Calculated properties

tetragonal SrTiO3 (I4/mcm), Rh on Ti's site, charge 0, spin 1/2, about C1 symmetry, nucleus: Rh with 6 O at 1.93 to 2.01 Å, part of the defect and with the most spin by HSE06 (remark: transition-metal guests' couplings missed their lab check; some of the distortion may be the host's own; the orbital term is left out, and may be large) → isotropic ¹⁰³Rh hyperfine coupling a 41.5 MHz, axial ¹⁰³Rh hyperfine coupling b (A∥ = a + 2b) 23.7 MHz